Computed values

According to r2SCAN+rVV10, the reaction Al-O + HF → Al-F + H-O of one molecule with one Al-O bond in non-crystalline Al2O3 (unreacted host alone, one representative scissile bond (1.79 Å), target Al centre bound to 4 O, leaving-group O bound to 3 Al at 125° and 134° to the scissile bond) (remark: a learned potential made the glass) has a Bader charge on the attacked Al atom of 2.49 e and an atoms-in-molecules (AIM) net charge of the leaving oxygen of -1.67 e.